MgZn7Se8 (F-43m), interstitial Mo, an ordered alloy; G0W0 from r²SCAN + r²SCAN relaxation energies (remark: a lower state may be missing; less sure for a partly filled d or f shell; the host's gap may be too narrow; a doubtful quasiparticle; not converged with the cell's size; not checked against measurements); transition level above valence band (+1/0) 2.49 eV
TiSi (Pnma, No. 62), Al diffusing interstitially, lattice constants b < c < a; RPBE on r²SCAN geometries (remark: not checked against measurements); migration barrier (along [100]) 2.09 eV; migration barrier (in all three dimensions) 2.19 eV; solution energy at the highest saddle (against bulk Al) 6.06 eV; energy of the true interstitial above the lowest form, where it takes a host atom's site 0.54 eV; migration barrier as a true interstitial, never resting on a host atom's site 1.66 eV
HfZrO4 (Pc), Ta on Hf's site next to interstitial H, polar orthorhombic phase, Hf and Zr in alternate (001) planes, charge +1, spin 1/2, about C1 symmetry, nucleus: O with 1 Ta at 2.08 Å, 2 Zr at 2.13 to 2.26 Å and 1 Hf at 2.30 Å, 2.08 Å from the atom with the most spin; DD-PBE0 on HSE06 geometries (remark: this charge is never the stable one); isotropic ¹⁷O hyperfine coupling a 2.14 MHz; axial ¹⁷O hyperfine coupling b (A∥ = a + 2b) -2.44 MHz; quadrupole coupling eQVzz/h of ¹⁷O -1.55 MHz; net spin on the atom (in its Voronoi cell) 0.022 electrons
hydroxylated β-Ga2O3(010) with 5.8 terminal and 5.8 bridging OH/nm², reaction O-In(acac)2* + H2O → O-In(OH)(acac)* + Hacac (co-reactant's ligand exchange; following O-H* + In(acac)3 → O-In(acac)2* + Hacac; the grafted In is bonded to one O and two OH of the surface), 1.37 nm² supercell; RPBE//r²SCAN+rVV10 (remark: r2SCAN+rVV10 missed its lab check on barriers; a higher saddle may lie on the way; a lower path may exist; the barrier may be largely the molecule's release from another site; the reference surface relaxed to a lower form); activation barrier (largest rise from a minimum to a saddle) 1.76 eV; transition-state energy (relative to the separated reactants) 1.22 eV; reverse barrier (largest rise from a minimum to a saddle) 0.50 eV
the reaction Ir(CH2CHCH2)3* → Ir(CH2CHCH2)2(CH2CCH2)* + H* on Ir(211) precovered with 7.7 O per nm², 1.82 nm² cell; rev-vdW-DF2 (remark: this method missed its lab check on clean surfaces' barriers; it binds differently on the clean surface); energy of the transition state less that on the clean surface, both relative to the gas 3.33 eV
Re (P6_3/mmc, No. 194), interstitial F atom (F_i), p(HF) = p(H2) = 1 bar, assuming no compound formation; RPBE on rescaled r²SCAN geometries (remark: not checked against measurements); log10 of the solubility in F atoms per host atom (100 °C) -74.4; log10 of the solubility in F atoms per host atom (400 °C) -43.4; log10 of the solubility in F atoms per host atom (800 °C) -29.0
alpha-Al2O3 (R-3c, No. 167), C replacing O adjacent to Ga replacing Al (C_O–Ga_Al), q = +3, S = 1/2, approximately C1 symmetry; DD-PBE0 on HSE06 geometries; net spin on all the Al atoms 0.07 electrons; net spin on all the C atoms 0.60 electrons; net spin on all the Ga atoms 0.03 electrons; net spin on all the O atoms 0.30 electrons
Hf/N-terminated HfN(100) with adsorbed HfHCl2; rev-vdW-DF2; shortest bond from adsorbate Hf to surface N 2.12 Å; shortest bond from adsorbate Hf to surface Hf 3.05 Å; shortest bond from adsorbate Cl to surface Hf 2.67 Å; shortest bond from adsorbate H to surface Hf 2.00 Å; Hf-Cl bond length within the adsorbate 2.46 Å; Hf-H bond length within the adsorbate 1.97 Å
polar Pca2₁ Hf0.5Zr0.5O2 containing Tm on 12.5% of cation sites together with compensating O-site vacancies on 3.12% of O sites, stress-free boundary conditions, one quasirandom Hf14Zr14Tm4O62 simulation cell, whole-cell polarization switching that swaps polar and spacer layers; r²SCAN+rVV10; mean travel of the anions relative to the cations 0.452 Å; effective charge of an anion over its travel -1.99 e
an extra Mg atom in amorphous Ru70Ta30, relaxed from the largest voids, mean over sites; r²SCAN (remark: not checked against measurements; a learned potential made the glass; other atoms move most in some hops; some hops don't start from their lowest state); solution energy at the easiest hop's saddle (against bulk Mg) 2.42 eV
an O vacancy in amorphous In-Nb oxide (In:Nb = 5:1), 12 sampled sites that can trap electrons, Fermi level at the conduction band minimum; r²SCAN (remark: a learned potential made the glass; not checked against measurements; single trapped electrons weren't searched, and may be lower in hybrids); share of sites whose stable charge is +2 100 %
bilayer of GaSe-type GaInSe2 (Se-Ga-In-Se from the bottom) sliding from AbbA BccB to AbbA CaaC stacking, stacking written from the bottom layer up, anion sites capitalized; optB86b-vdW (remark: not checked against measurements; sensitive to the choice of valence shells); interlayer binding energy (in AbbA BccB stacking) 18.94 meV/Å²; sliding barrier (out of AbbA BccB stacking) 19.15 meV per unit cell; sliding barrier per area (out of AbbA BccB stacking) 1.459 meV/Å²; sliding barrier (out of AbbA CaaC stacking) 14.82 meV per unit cell; peak interlayer shear stress (out of AbbA BccB stacking) 319 MPa
gaseous AlMe(nBu), name: butyl(methyl)aluminium; binary-encounter-Bethe (BEB) theory on G0W0 levels//ωB97X-D3(BJ) (remark: not checked against measurements); total electron-impact ionization cross section at 8 eV 0.233 Å²; total electron-impact ionization cross section at 10 eV 0.753 Å²; total electron-impact ionization cross section at 12 eV 1.49 Å²; total electron-impact ionization cross section at 15 eV 3.74 Å²; total electron-impact ionization cross section at 20 eV 8.20 Å²; total electron-impact ionization cross section at 30 eV 14.2 Å²
Cu3Al (Pmmn, No. 59), freestanding NW (wire axis ∥ [100], D = 0.94 nm), 24 atoms per axial period (Al6Cu18), b longer than a, at 300 K, conduction along the wire axis; RPBE on rescaled r²SCAN geometries (remark: not checked against measurements); ballistic conductance (Fermi level shifted by -0.2 eV) 7.62 G₀; ballistic conductance (Fermi level shifted by -0.1 eV) 8.25 G₀; ballistic conductance (Fermi level shifted by +0.1 eV) 8.73 G₀; ballistic conductance (Fermi level shifted by +0.2 eV) 8.80 G₀
InGaZnO4 quenched into the amorphous state at 270 K ps⁻¹, O atom (bonded to 1 In, 1 Ga and 2 Zn; 3.42 Å from the defect) at interstitial H (charge +1; as a hydroxyl; nearest metals Zn at 2.3 Å, Zn at 2.5 Å, Ga at 2.7 Å, Ga at 3.0 Å and In at 3.0 Å); LAK on r²SCAN geometries (remark: such values missed their lab check; a learned potential made the glass); quadrupole coupling C_Q of ¹⁷O 3.35 MHz
reaction H2O + In(NH2)2(NH3)(NHIn(NH2)2(NH3)) → In(OH)(NH2)2(NH3) + In(NH2)3(NH3) in aqueous solution, solutes in molecular (undissociated) form, 1 M in pure water, implicit solvation only; ωB97M-V/SMD//B3LYP-D4 (remark: checked against only a few measurements); Gibbs energy of reaction at 25 °C -23.9 kJ/mol; electronic energy of reaction 8.1 kJ/mol
reactant-complex minimum on the gas-phase potential energy surface for the oxidative addition IrH(PF3)3 + HI → IrH2I(PF3)3, S = 0; ωB97M-V//ωB97X-D3(BJ) (remark: not checked against measurements); enthalpy at 298 K relative to the separated reactants -53.4 kJ/mol
monoclinic HfO2, Nb replacing Hf adjacent to an interstitial H atom (Nb_Hf–H_i), N↑ − N↓ equivalent to 1 μB at q = +1 and 0 μB at q = 0, higher-lying local minimum at q = +1; HISS + one-dimensional multiphonon theory with HSE06 coupling (remark: a lower electronic state was found; one vibration describes it poorly; the host also self-traps holes; such values missed their lab check badly, and real capture can be far faster); direct multiphonon capture cross-section at 300 K (hole capture at charge 0) 1.9e-18 cm²
V_O–2H complex near the o-Hf0.5Zr0.5O2(100)/a-SiO2 interface, 5.7 Å into the a-SiO2 from interface 1; r²SCAN (remark: one site in one model; a metastable level in HSE06; the same calculation in HSE06 missed its lab check); transition level above valence band of orthorhombic Hf0.5Zr0.5O2 (+1/0) 0.32 eV
thermal ALD of CuAl on Al/Cu-terminated η2-CuAl(001) (axes b < c < a) from Cu(dmap)2, then Al(N(CH3)2)3, then H2, doses: 10 Pa for 2 s then 100 Pa for 10 s then 100 Pa for 10 s, with 5 s purges, dmap: 1-dimethylamino-2-propoxide; a mean-field microkinetic model on r²SCAN+rVV10//rev-vdW-DF2 (worse than guessing on published processes) (remark: this model missed its lab check; growth from the precursor alone may be false; the precursor already loosens a ligand as it lands; the model has no sink for the precursor's carbon, so any that stays limits growth; saturation is unsure, as dense layers rebuild the surface; growth, off the film's composition, with solid C favoured; the co-reactant alone keeps depositing its own metal); net Al growth per cycle (200 °C) 0.41 atoms/nm²; net Cu growth per cycle (200 °C) 2.8 atoms/nm²
amorphous Ga-Zn mixed oxide with a molar Ga-to-Zn ratio of 1:1, Zn atom (bonded to 4 O at 1.90 to 2.29 Å), quenched sample no. 3, free of defects; r²SCAN (remark: such values missed their lab check; a learned potential made the glass); quadrupole coupling C_Q of ⁶⁷Zn 34.3 MHz; field-gradient asymmetry η 0.37
the aqueous cleavage of the Ga-Sb bond of GaCl2(H2O)-SbH2 (a cluster model of GaSb) by HCl, 3 further explicit waters, etchant at 1 mol/L, its parts already together, a path on which the metal first binds the new group; r²SCAN-D4/SMD//B3LYP-D4 (remark: this method missed its lab check; the vibrations don't confirm a saddle; includes the metal's uptake of water; the metal may hold too few waters); Gibbs energy of the third transition state relative to the separated reactants (Ga-Sb breaks, 25 °C) 41.1 kJ/mol
zinc-blende InP, interstitial Al atom (Al_i), q = +2, S = 1/2, n_def = 1 × 10²⁰ cm⁻³, no scattering by free electrons or holes; r²SCAN + T-matrix and Boltzmann transport (remark: this method missed its lab check on dopants that give free carriers; the defect's scattering is probably a little low; leaves out scattering by the defect's spin or reorientation); mean phonon-defect scattering rate from the force-constant change alone (0.5 THz) 0.011 ns⁻¹; mean phonon-defect scattering rate from the force-constant change alone (1 THz) 0.55 ns⁻¹; mean phonon-defect scattering rate from the force-constant change alone (1.5 THz) 20 ns⁻¹; mean phonon-defect scattering rate from the force-constant change alone (2 THz) 73 ns⁻¹; mean phonon-defect scattering rate from the force-constant change alone (3 THz) 85 ns⁻¹
bare Mo(110) surface, surface Mo atom (bonded to 10 Mo, and to S of the adsorbate; level with the adsorbate-free surface's top heavy atom; one of 2 alike) beside reacted SO2 (split into 2 × O (on Mo) and S (on Mo)), coverage 0.89 × 10¹⁴ cm⁻²; r²SCAN+rVV10 (remark: other products may be lower); shortest bond length Mo-Mo 2.65 Å; longest bond length Mo-Mo 3.34 Å; bond length Mo-S (to the adsorbate) 2.38 Å